Computed values

With TM, we obtain for orthorhombic La4Cu3Ge (Pmm2) (remark: doubtful: it includes the strain energy of another functional's geometry) a formation energy of -0.28 eV per atom.